Calculated properties

With PBEsol ΔSCF on r²SCAN geometries, we obtain for Li on Zn's site next to a vacancy of Zn in zinc-blende ZnSe [F-43m] (charge -1, atom: Zn with 3 Se at 2.37 to 2.40 Å, 4.4 Å from the defect) (remark: such values missed their lab check, which had only other elements) a Zn 2p BE shift vs. pristine crystal of 0.32 eV.
With r²SCAN ΔSCF, we obtain for a Zn atom (with a share of the trapped electrons; neighbours O at 1.99, 2.01 and 2.13 Å; nearest metal Zn at 2.48 Å; 1.72 Å from the defect) at an O vacancy holding one H (charge -1; as H on metal; the missing O was bonded to 4 Zn; nearest metals Zn at 1.6 Å, Zn at 1.7 Å, Zn at 1.7 Å, Zn at 2.2 Å and Zn at 3.5 Å) in amorphous Ga-Zn oxide (Ga:Zn = 1:5) (remark: not checked against measurements; a learned potential made the glass; metals trap two of the electrons, and in HSE06 such forms are almost never as stable as charge +1; without the cell's charged background, about 0.2 eV higher per unit of positive charge) a zinc 2p core-level binding energy minus its mean value in the film without defects of 0.22 eV.
Calculations on a Zn atom (neighbours O at 2.01, 2.02 and 2.06 Å; H at 1.69 Å; nearest metal Zn at 2.88 Å; 1.69 Å from the defect) at an O vacancy holding one H (charge +1; as H on metal; the missing O was bonded to 1 Ga and 3 Zn; nearest metals Zn at 1.8 Å, Zn at 1.8 Å, Zn at 2.7 Å, Zn at 2.9 Å and Ga at 2.9 Å) in amorphous indium gallium zinc oxide with an atomic ratio of In:Ga:Zn = 1:3:6 with LAK ΔSCF on r²SCAN geometries (remark: not checked against measurements; a learned potential made the glass; includes a lasting rearrangement of the glass; without the cell's charged background, about 0.2 eV higher per unit of positive charge) yield a zinc 2p core-level binding energy minus its mean value in the film without defects of 0.47 eV.
Calculations on a Zn atom (with a share of the trapped electrons; neighbours O at 2.01, 2.04 and 2.08 Å; nearest metal Zn at 2.50 Å; 1.87 Å from the defect) at an O vacancy with one H 3.9 Å away (charge -1; as H on metal; the missing O was bonded to 4 Zn; the metals nearest to the vacant site are Zn at 1.6 Å, Zn at 1.8 Å, Zn at 1.9 Å, Zn at 2.1 Å and Zn at 2.9 Å) in amorphous Ga-Zn oxide (Ga:Zn = 1:2) with r²SCAN ΔSCF (remark: not checked against measurements; a learned potential made the glass; it may ionize in a larger cell; metals trap two of the electrons, and in HSE06 such forms are almost never as stable as charge +1; without the cell's charged background, about 0.2 eV higher per unit of positive charge) yield a zinc 2p core-level binding energy minus its mean value in the film without defects of -0.27 eV.
Calculations on a Zn atom (neighbours O at 1.93, 1.95, 1.95 and 2.06 Å; nearest metal Ga at 2.88 Å; 2.94 Å from the defect) at interstitial H (charge +1; as a hydroxyl; nearest metals Ga at 2.4 Å, Zn at 2.6 Å, Zn at 2.9 Å, Ga at 3.2 Å and Zn at 3.2 Å) in non-crystalline Ga-Zn oxide of metal composition Ga:Zn = 1:1 with HSE06 ΔSCF on r²SCAN geometries (remark: not checked against measurements; a learned potential made the glass; includes a lasting rearrangement of the glass; without the cell's charged background, about 0.2 eV higher per unit of positive charge) yield a zinc 2p core-level binding energy minus its mean value in the film without defects of 0.18 eV.
Calculations on the metal atom (of those within 4 Å) whose 1s level changes most at interstitial H (charge +1) in amorphous indium gallium zinc oxide with an atomic ratio of In:Ga:Zn = 1:4:1 with r²SCAN ΔSCF (remark: not checked against measurements; a learned potential made the glass; without the cell's charged background, about 0.2 eV higher per unit of positive charge; some sites include a lasting rearrangement of the glass) yield a min. ΔBE(Zn 2p) (5 Zn sites, vs. mean Zn BE of the defect-free film) of -0.27 eV and an Eb(Zn 2p, highest of 5 Zn sites) − Eb(Zn 2p, defect-free film mean) of 0.96 eV.
With r²SCAN ΔSCF, we obtain for a Zn atom (with a share of the trapped electrons; neighbours O at 1.93, 1.98 and 2.05 Å; nearest metal In at 2.63 Å; 2.48 Å from the defect) at interstitial H (charge -1; as a hydroxyl; nearest metals Zn at 2.5 Å, Zn at 2.5 Å, In at 2.6 Å, In at 2.9 Å and In at 3.1 Å) in non-crystalline In-Zn oxide of metal composition In:Zn = 1:1 (remark: not checked against measurements; a learned potential made the glass; it may ionize in a larger cell; metals trap two of the electrons, and in HSE06 such forms are almost never as stable as charge +1; includes a lasting rearrangement of the glass; without the cell's charged background, about 0.2 eV higher per unit of positive charge) a zinc 2p core-level binding energy minus its mean value in the film without defects of -0.09 eV.
Calculations on a Zn atom (bonded to 3 O at 1.92 to 2.04 Å and 1 S at 2.26 Å; bonded to the added S; 1.6 Å into the amorphous InGaZn4O7 from the interface) at an O vacancy with added S (charge 0; 0.1 Å into the amorphous Al2O3 from the interface) in a stack of Al2O3 on InGaZn4O7 (both amorphous) with HSE06 ΔSCF (remark: atoms' shifts narrowly missed their lab check; one small model of the interface; includes a wider rearrangement of the stack) yield a Zn 2p BE shift vs. the same atom without the defect of 0.02 eV.
With LAK ΔSCF on r²SCAN geometries, we obtain for a Zn atom (neighbours O at 1.95, 1.97 and 1.98 Å; H at 1.66 Å; nearest metal Zn at 2.92 Å; 1.66 Å from the defect) at an O vacancy holding two H (charge +2; as one H on metal and a hydroxyl; the missing O was bonded to 1 In and 2 Zn; nearest metals Zn at 1.9 Å, Zn at 2.0 Å, In at 2.2 Å, Zn at 2.7 Å and Zn at 3.1 Å) in amorphous indium gallium zinc oxide with an atomic ratio of In:Ga:Zn = 5:1:6 (remark: not checked against measurements; a learned potential made the glass; without the cell's charged background, about 0.2 eV higher per unit of positive charge) a zinc 2p core-level binding energy minus its mean value in the film without defects of 0.06 eV.
Calculations on a Zn atom (with a share of the trapped electrons; neighbours O at 2.01, 2.02 and 2.04 Å; nearest metal Zn at 2.45 Å; 3.51 Å from the defect) at interstitial H (charge -1; as a hydroxyl; nearest metals Zn at 2.5 Å, Zn at 2.6 Å, Zn at 2.7 Å, Zn at 2.7 Å and Zn at 2.8 Å) in non-crystalline In-Zn oxide of metal composition In:Zn = 1:3 with r²SCAN ΔSCF (remark: not checked against measurements; a learned potential made the glass; it may ionize in a larger cell; metals trap two of the electrons, and in HSE06 such forms are almost never as stable as charge +1; includes a lasting rearrangement of the glass; without the cell's charged background, about 0.2 eV higher per unit of positive charge) yield a zinc 2p core-level binding energy minus its mean value in the film without defects of 0.19 eV.
With r²SCAN ΔSCF on HSE06 geometries, we obtain for a Zn atom (bonded to 4 O at 1.91 to 2.07 Å; 2.1 Å from the defect's centre; 5.4 Å into the amorphous In3GaZn2O8 from the interface) at an O vacancy (charge 0; 4.0 Å into the amorphous In3GaZn2O8 from the interface) in a stack of amorphous HfO2 on amorphous In3GaZn2O8 (remark: atoms' shifts narrowly missed their lab check; one small model of the interface; includes a wider rearrangement of the stack; atoms move off their sites; the defect has rebonded away from its first site) a Zn 2p BE shift vs. the same atom without the defect of 0.51 eV.
Calculations on a Zn atom (with a share of the trapped electrons; neighbours O at 1.96, 2.02 and 2.10 Å; nearest metal Zn at 2.48 Å; 1.66 Å from the defect) at an O vacancy with one H 2.6 Å away (charge -1; as H on metal; the missing O was bonded to 1 Ga and 3 Zn; the metals nearest to the vacant site are Ga at 1.5 Å, Zn at 1.7 Å, Zn at 1.8 Å, Zn at 3.0 Å and Ga at 3.3 Å) in amorphous indium gallium zinc oxide with an atomic ratio of In:Ga:Zn = 1:3:2 with HSE06 ΔSCF on r²SCAN geometries (remark: not checked against measurements; a learned potential made the glass; metals trap two of the electrons, and in HSE06 such forms are almost never as stable as charge +1; without the cell's charged background, about 0.2 eV higher per unit of positive charge) yield a zinc 2p core-level binding energy minus its mean value in the film without defects of -0.01 eV.